Simulation summary

## Nb₁₂Al₃Sn (space group Pmmm), Nb_Al× defect (site 2 of 2), 32-atom simulation cell, with respect to the elemental phases
r2SCAN+SOC results
remark: doubtful: it includes the strain energy of another functional's geometry
formation energy: 0.30 eV